We ran LAK on r²SCAN geometries on a Zn atom (neighbours O at 1.96, 1.98, 1.98, 2.02 and 2.36 Å; nearest metal Ga at 3.07 Å; 2.06 Å from the defect) at an O vacancy with one H 3.6 Å away (charge 0; as H on metal; the missing O was bonded to 2 Ga and 1 Zn; the metals nearest to the vacant site are Ga at 1.6 Å, Ga at 1.8 Å, Zn at 2.1 Å, Ga at 3.2 Å and Ga at 3.3 Å) in amorphous GaZnO_x (Ga/Zn = 2/1) (remark: not checked against measurements; a learned potential made the glass; the isotropic part lacks core polarization; this form is never the stable one in HSE06) and found that its isotropic ⁶⁷Zn hyperfine coupling is -5.3 MHz, its principal ⁶⁷Zn hyperfine value (smallest in size) is -4.9 MHz, its principal ⁶⁷Zn hyperfine value (middle in size) is -5.4 MHz and its principal ⁶⁷Zn hyperfine value (largest in size) is -5.6 MHz. When the etch step *ReO3 + *Cl → ReO3Cl(g) (the Re is an adatom, and takes Cl from the terrace) on Re(0001) + 1.0 Cl nm⁻² (terrace) (1.05 nm² surface cell) is calculated with r²SCAN+rVV10 (remark: the saddle covers only part of the step), the zero-point correction to the activation barrier is 0.00 eV. We ran DFT-HSE06 on the complex formed by carbon at the boron position and the hydrogen interstitial (C_B–H_i) in cubic boron nitride (charge +1, spin 1/2, about C3v symmetry, nucleus: N with 1 C at 1.44 Å and 3 B at 1.57 to 1.62 Å, 1.44 Å from the atom with the most spin, mean of 3 alike) and found that its isotropic ¹⁴N hyperfine coupling a is -3.17 MHz, its axial ¹⁴N hyperfine coupling b (A∥ = a + 2b) is 2.39 MHz, its quadrupole coupling eQVzz/h of ¹⁴N is 2.74 MHz, its field-gradient asymmetry η is 0.16, its net spin on the atom (in its Voronoi cell) is 0.023 electrons and its net s spin on the atom (in its PAW sphere) is -0.001 electrons. When Nb (niobium metal) [Im-3m, #229] (fully relaxed (110)[001] shear deformation) is calculated with DFT-r2SCAN (remark: the structure may change to another form before the highest stress), the strain energy (at 3% shear strain) is 0.4 meV/atom, the strain energy (at 3.5% shear strain) is 0.4 meV/atom, the strain energy (at 7% shear strain) is 1.8 meV/atom, the strain energy (at 10.5% shear strain) is 7.2 meV/atom, the strain energy (at 14% shear strain) is 17.7 meV/atom and the strain energy (at 17.5% shear strain) is 33.0 meV/atom.